Computed values

Compound & Symmetry & System & Functional & Remark & Result & experiment \\
\hline
Ta4W & R-3m & -3% [11-20] uniaxial strain & PBEsol & - & DOS near EF (about ±0.2 eV) 1.048 states/eV per atom; tension-positive uniaxial stress -5.882 GPa & - \\
Au4In2La & I4/mmm & - & r²SCAN+SOC & - & mean atomic volume 21.0 Å³/atom & - \\
Sr6SeSTe4 & C2/m & - & optB88-vdW & doubtful: it includes the strain energy of another functional's geometry & enthalpy of formation -1.97 eV/atom & - \\
BaP4Ru4Sr & Cmmm & - & r²SCAN+SOC & - & calculated band gap Eg 0.00 eV & - \\
S2Sn & R-3m & - & rVV10 & - & a-axis length 3.741 angstrom; unit-cell parameter c 52.63 angstrom; density ρ 4.284 g/cm^3; nearest-neighbor distance averaged over all atoms 2.624 angstrom & a = 3.64, c = 53 Å (rhombohedral R-3m); S2Sn (α): density 4.5 g/cm³ \\
CaCu2O3 & Pmmn & - & HSE06 & - & enthalpy of formation -1.28 eV/atom & - \\
BaFeRhP2 & I-4m2 & - & MS-PBEl & - & mean atomic volume 18.9 Å³/atom & - \\
Co2Si2V & I4/mmm & - & PET-OMat-S (machine-learned potential) & - & elastic stiffness c44 47.64 GPa; ν_VRH 0.353; polycrystalline P-wave velocity 6.713 km/s; isotropic aggregate VS 3.200 km/s; Debye temperature (elastic) 461.7 K & - \\